Computed values

* non-crystalline InGaZnO4 formed by cooling at 3 kelvin per picosecond, O atom (bonded to 1 In, 2 Ga and 1 Zn at 1.95 to 2.24 Å), defect-free, melt-quenched sample 3: r²SCAN with semicore states (remark: such values missed their lab check; a learned potential made the glass) ¹⁷O quadrupolar coupling constant C_Q -2.53 MHz